{"compound": "Ru4Co4Au", "space_group": "I4/mmm", "method": "r2SCAN", "density of states within about 0.4 eV of the Fermi level [states/eV per atom]": 1.260}
{"compound": "Cu5Al4", "space_group": "I4/mmm, no. 139", "method": "r2SCAN", "density of states within about 0.4 eV of the Fermi level [states/eV per atom]": 0.284}